Compound; Space group; Case; Functional; Remark; Result
BaPd2In3; P6/mmm; spin-orbit: if heavy; anisotropic Eliashberg theory in r2SCAN; -; superconducting temperature by anisotropic Eliashberg theory in r2SCAN, with any correction for spin-orbit coupling 3.6 K
Hf4In5Al; P4/m; -; DFT (r2SCAN); -; bulk modulus 102 GPa
NaCa2OsO6; No. 14; -; r2SCANh; the magnetic order is undecided; "largest atomic moment 0.42 μB; magnetisation 0.09 T; lead of parallel spins over the best other order 0.0 meV per magnetic atom"
Sr2HfS4; No. 55; -; DFT (r2SCAN); -; "density 4.58 g/cm³; energy above competing phases 23 meV/atom; cohesive energy 5.29 eV/atom"
MoIn4; Im-3m; -; r2SCAN+rVV10; -; "plasma frequency along a 1.21 eV; plasma frequency along b 1.21 eV; plasma frequency along c 1.21 eV; highest plasma frequency of any direction 1.21 eV"
Ba2SrCoV2F14; No. 15; -; r2SCAN+U; -; "density 4.66 g/cm³; energy above competing phases 2 meV/atom"
GdMgScO4; No. 62; -; hybrid DFT (HSE06); -; theoretical band gap 4.66 eV
Bi3AsTe3S3; No. 160; -; rev-vdW-DF2; -; formation energy -0.25 eV per atom
(10-12)-oriented Sc2AsSe surface; No. 194; -; DFT (r2SCAN); -; surface energy 1.10 J/m²
AgZn2AlO4; No. 121; -; full matrix elements in PBEsol, on HSE06's bands; -; electron mobility from full matrix elements 160 cm²/(V s)
TmZrN2; No. 166; -; DFT (r2SCAN); -; volume 12.7 Å³ per atom
CaVO2; No. 12; -; r2SCAN+U; -; "shear modulus 93 GPa; Young's modulus 230 GPa"